First-principles data

bare Pt(111), one impact of a neutral 4 eV Xe atom, incident at 45° from the normal, on a line that passes 0.70 Å from Pt at the top and 1.57 Å from Pt at the top, slab at 0 K, depths below the host's highest atom, negative above it by r2SCAN molecular dynamics (remark: one trajectory, not a mean) => slab kinetic energy at 401.1 fs 0.88 eV, slab kinetic energy at 443.1 fs 0.59 eV
fluorinated m-HfO$_2$($\bar{1}$11) (18.3 F/nm²), one impact of a neutral 25 eV Ar atom, incident along the normal, on a line that passes 1.14 Å from F 1.0 Å above the top and 1.30 Å from Hf 0.5 Å below the top, slab at 0 K, depths below the host's highest atom, negative above it by r2SCAN molecular dynamics (remark: one trajectory, not a mean) => slab kinetic energy at 212.1 fs 8.70 eV